DFT results

methylated amorphous SiO2 with 2.8 × 10¹⁴ Si-CH3/cm² and 1.4 × 10¹⁴ OH/cm² (SiOCH model), reaction O-H* + Ru(EtCp)(NC4H4) → O-Ru(EtCp)* + pyrrole (Ru(EtCp)(NC4H4) = (ethylcyclopentadienyl)(pyrrolyl)ruthenium) at a full inhibitor layer of acetic acid (bound by AcOH + OH* → C2H3O2* + H2O; 0.7 per nm²), 1.45 nm² supercell, gas pressure 10 Pa by transition-state theory on HSE06-D3(BJ)//r2SCAN+rVV10 (remark: not checked against measurements; no saddle was found; one patch of a glass that a learned potential made; the products lie above the transition state; the slab may have a lower form; with estimated vibrations) -> log10 of the reaction probability per impingement at T = 250 °C -14.3
the gas-phase ligand exchange MoO2Br2 + SiH2Cl2 → MoO2BrCl + SiH2BrCl by transition-state theory with Eckart tunneling on ωB97M-V//ωB97X-D3(BJ) (remark: not checked against measurements) -> log10 per-collision reaction probability (HPL, 100 °C) -20.5, log10 per-collision reaction probability (HPL, 200 °C) -17.3, log10 per-collision reaction probability (HPL, 300 °C) -15.3, log10 per-collision reaction probability (HPL, 400 °C) -13.8